Calculated properties

We ran DFT (PBE) on trigonal Na₁₃Zn₄As₃ (sodium zinc arsenide) (P3m1, no. 156) and found that its ρ is 2.61 g/cc, its energy relative to competing phases is 28 meV/atom, its cohesive energy E_c is 1.61 eV/atom and its DOS(E_F) is 0.17 per eV per atom. When monoclinic Fe₂InSe₂ (iron indium selenide) (C2/m, no. 12) is calculated with DFT (r2SCAN), the ρ is 6.03 g/cc, the energy relative to competing phases is 186 meV/atom, the cohesive energy E_c is 3.61 eV/atom and the DOS(E_F) is 0.17 per eV per atom. We ran r²SCAN+rVV10 on monoclinic KNb₃O₈ (potassium niobium oxide) (P2₁/m, no. 11) and found that its ρ is 4.03 g/cc and its cohesive energy E_c is 6.54 eV/atom. When wolframite-type ScTaO₄ (P2/c, no. 13) is calculated with DFT (r2SCAN), the ρ is 6.89 g/cc, the energy relative to competing phases is -71 meV/atom and the cohesive energy E_c is 7.37 eV/atom. When orthorhombic LuCuS₂ (lutetium copper sulfide) (Pnma, no. 62) is calculated with DFT (PBE), the ρ is 6.28 g/cc, the energy relative to competing phases is 6 meV/atom and the cohesive energy E_c is 4.79 eV/atom. When BiGaO3 (R3c) is calculated with r²SCAN+rVV10, the ρ is 9.05 g/cc and the cohesive energy E_c is 4.52 eV/atom. We ran DFT (r2SCAN) on tetragonal intermetallic Li₈GdAg (P4mm, no. 99) and found that its ρ is 2.46 g/cc, its energy relative to competing phases is 17 meV/atom, its cohesive energy E_c is 1.99 eV/atom and its DOS(E_F) is 0.48 per eV per atom. In experiments on MgCr2O4 (Fd-3m), the density is 4.415 g/cm³ (picrochromite, spinel, 299 K, X-ray diffraction). We ran DFT (r2SCAN) on spinel MgCr₂O₄ and found that its ρ is 4.42 g/cc, its energy relative to competing phases is -48 meV/atom and its cohesive energy E_c is 5.50 eV/atom.